r²SCAN run on tetragonal GeSe2(100) surface (space group I-42d, tetragonal) finished: surface formation energy = 0.44 J m-2
r2SCAN+rVV10 run on KSb2Se4 (space group P-1), (10-1) surface finished: surface formation energy = 0.24 J m-2